Calculated properties

According to r2SCAN, Mg2ZnIn3 (space group Cm) has an Im ε_inter at ħω = 0.5 eV of 134, an Im ε_inter at ħω = 0.75 eV of 62, an Im ε_inter at ħω = 1 eV of 42, an Im ε_inter at ħω = 1.25 eV of 30, an Im ε_inter at ħω = 1.5 eV of 24 and an Im ε_inter at ħω = 2 eV of 23.